According to rev-vdW-DF2, In2Ga3BN6 (P-6, No. 174) (remark: doubtful: the cell and its end members may not have kept one structure) has an energy relative to the composition-weighted average of InB2N3 and InGa2N3 in their P63/mcm forms of 80.56 meV atom⁻¹.